Calculated properties

Calculations on Cu3Au3Ta2Se8 [R3m] (element: Cu) with hybrid DFT (HSE06) yield an average binding energy per Cu atom in the voids of -0.62 eV, a ΔV/V0 on Cu insertion of 10.3 % and a calculated electronic band gap with the voids filled by Cu atoms of 0.74 eV.